Simulation summary

crystal, space group, case, functional, remark, ω_max(Γ) [1/cm]
ScGaO3, R32, "+2.4% biaxial strain in the (0001) plane, other dimensions held", SevenNet-l3i5 (machine-learned potential), without LO-TO splitting, 586
orthorhombic BaPbO3, Imma, -, PET-OMAD-S (machine-learned potential), without LO-TO splitting, 576